monoclinic Rb2CaThSe4 (P2/m), neutral Th vacancy (V_Th), 32-atom supercell, referenced to the pure elements / DFT-HSE06 (remark: doubtful: it includes the strain energy of another functional's geometry) / formation enthalpy: 11.09 eV
hexagonal Ta4Al3 (P6/mmm), neutral antisite Ta on the Al sublattice (Ta_Al), aluminum-rich, 28 atoms/cell / DFT-HSE06 (remark: doubtful: it includes the strain energy of another functional's geometry) / formation enthalpy: 1.01 eV
Au12AgZn3 (P4/mmm), neutral Au interstitial, 32-atom cell, from the pure elements / optB86b-vdW (remark: doubtful: it includes the strain energy of another functional's geometry) / formation enthalpy: 2.63 eV
monoclinic Mg4CuGa (C2/c), neutral antisite Ga on the Mg sublattice (Ga_Mg) (12-fold site), 24-atom supercell, referenced to the pure elements / MACE-MPA-0 (machine-learned potential) / formation enthalpy: -0.15 eV
cubic U3As4 (I-43d), neutral interstitial C (C_i), arsenic-rich, 28 atoms/cell / DFT-PBEsol / formation enthalpy: 1.65 eV
monoclinic TaTi2Si3 (P2/m), neutral Si vacancy (V_Si) (next to 4 Si, 4 Ta and 4 Ti), 36-atom supercell, referenced to the pure elements / MACE-MPA-0 (machine-learned potential) / formation enthalpy: 1.64 eV
orthorhombic Ru3Co5 (Cmm2), neutral Co vacancy (V_Co) (next to 8 Co and 4 Ru), ruthenium-rich, 32 atoms/cell / DFT-r2SCAN / formation enthalpy: 2.09 eV
rhombohedral Ba2AuO2Br (R-3m), neutral antisite Au on the Br sublattice (Au_Br), 24-atom supercell, referenced to the pure elements / DFT-PBEsol / formation enthalpy: 3.54 eV
tetragonal VPd14Ga (P4/mmm), neutral Pd vacancy (Vac_Pd) (site 3 of 5), 32-atom supercell, referenced to the pure elements / DFT-r2SCAN / formation enthalpy: 1.36 eV
rhombohedral Ti4Co7Ge3Si3 (R3m), neutral antisite Ge on the Co sublattice (Ge_Co) (6-fold site), 34-atom supercell, referenced to the pure elements / DFT-HSE06 (remark: doubtful: it includes the strain energy of another functional's geometry) / formation enthalpy: 4.14 eV
triclinic MgPb3Sn2Te6 (P-1), neutral Te vacancy (V_Te) (next to 2 Mg, 3 Pb and 1 Sn), 36-atom supercell, referenced to the pure elements / r2SCAN+rVV10 (remark: doubtful: it includes the strain energy of another functional's geometry) / formation enthalpy: 2.43 eV
monoclinic LaPt3B (Pm), neutral Pt vacancy (V_Pt) (12-fold site), 30-atom supercell, referenced to the pure elements / DFT-r2SCAN / formation enthalpy: 2.29 eV
monoclinic Sn2Ge3Te5 (Cm), neutral interstitial Cu (Cu_i), 40-atom supercell, referenced to the pure elements / PET-OMat-S (machine-learned potential) / formation enthalpy: 0.86 eV
Zn3AsBr2I (Pm), neutral I interstitial, 28-atom cell, from the pure elements / DFT (LDA) (remark: doubtful: it includes the strain energy of another functional's geometry) / formation enthalpy: 0.47 eV
rhombohedral Pt2S3 (R-3m), neutral S vacancy (V_S) (site 2 of 3), sulfur-rich, 30 atoms/cell / r2SCAN+D3(BJ) / formation enthalpy: 2.25 eV
hexagonal Mg14GaSn (P-6m2), neutral antisite Sn on the Mg sublattice (Sn_Mg) (next to 1 Ga, 10 Mg and 1 Sn), 32-atom supercell, referenced to the pure elements / DFT (LDA) (remark: doubtful: it includes the strain energy of another functional's geometry) / formation enthalpy: -0.37 eV
tetragonal MoIr2Co (I4/mmm), neutral interstitial H (H_i), 32-atom supercell, referenced to the pure elements / DFT-r2SCAN / formation enthalpy: 0.35 eV
tetragonal Ca2InBiN (P4/mmm), neutral antisite Ca on the In sublattice (Ca_In), 30-atom supercell, referenced to the pure elements / DFT (LDA) (remark: doubtful: it includes the strain energy of another functional's geometry) / formation enthalpy: -2.18 eV
orthorhombic In5Bi2Te (Fmm2), neutral Bi vacancy (V_Bi), 32-atom supercell, referenced to the pure elements / DFT-HSE06 (remark: doubtful: it includes the strain energy of another functional's geometry) / formation enthalpy: 0.66 eV
monoclinic LaY2Cu2Al7 (C2/m), neutral Cu interstitial (Cu_i), 36-atom supercell, referenced to the pure elements / SOGGA (remark: doubtful: it includes the strain energy of another functional's geometry) / formation enthalpy: 2.07 eV
tetragonal YCu2Ga2 (I4/mmm), neutral Cu vacancy (V_Cu), 25-atom supercell, referenced to the pure elements / DFT-PBEsol / formation enthalpy: 0.64 eV
Ga7AlSe6S2 (P3m1), neutral Ga vacancy (site 4 of 7), 48-atom cell, from the pure elements / mBEEF (remark: doubtful: it includes the strain energy of another functional's geometry) / formation enthalpy: 2.87 eV
Hf5S6Se2Te2 (Cm), neutral S vacancy (site 3 of 6), 30-atom cell, from the pure elements / MS0 (remark: doubtful: it includes the strain energy of another functional's geometry) / formation enthalpy: 3.88 eV
monoclinic Hf2Ti6C5 (Cm), neutral C vacancy (V_C) (site 1 of 4), 26-atom supercell, referenced to the pure elements / DFT (LDA) (remark: doubtful: it includes the strain energy of another functional's geometry) / formation enthalpy: 3.29 eV
HfTa2Nb3C6 (P3m1), neutral Ta vacancy (site 1 of 2), 48-atom cell, from the pure elements / DFT-PBEsol / formation enthalpy: 6.01 eV
monoclinic Mg2CdZnO4 (Pm), neutral Cd vacancy (V_Cd) (site 2 of 2), 32-atom supercell, referenced to the pure elements / r2SCAN+D3(BJ) (remark: doubtful: it includes the strain energy of another functional's geometry) / formation enthalpy: 5.51 eV
MgTa3Fe8 (P3m1), neutral Ta vacancy (next to 12 Fe and 4 Ta), 36-atom cell, from the pure elements / DFT-PBEsol (remark: doubtful: the cells may be in different spin or electronic states, so their differences needn't come from the stated change) / formation enthalpy: 3.43 eV
Ag3NbSe2Te2 (Cmm2), neutral Ag-on-Nb antisite, 32-atom cell, from the pure elements / PET-OMat-S (machine-learned potential) / formation enthalpy: 4.34 eV
tetragonal SrNi2Sb2 (P4/nmm), neutral Ni vacancy (V_Ni) (5-fold site), 30-atom supercell, referenced to the pure elements / MS0 (remark: doubtful: it includes the strain energy of another functional's geometry) / formation enthalpy: 0.51 eV
tetragonal Zn4S3Te (P-4m2), neutral S vacancy (V_S) (site 2 of 2), 32-atom supercell, referenced to the pure elements / DFT-HSE06 (remark: doubtful: it includes the strain energy of another functional's geometry) / formation enthalpy: 3.84 eV
orthorhombic TaV2Si6 (C222), neutral Ta vacancy (Vac_Ta), 36-atom supercell, referenced to the pure elements / DFT-PBEsol / formation enthalpy: 3.33 eV
monoclinic Hf2Mo4CN5 (C2), neutral antisite Mo on the Hf sublattice (Mo_Hf), 36-atom supercell, referenced to the pure elements / DFT-PBEsol / formation enthalpy: 1.55 eV